## MgS (space group R3m)
HSE06 results
calculated VBM–CBM gap: 4.53 eV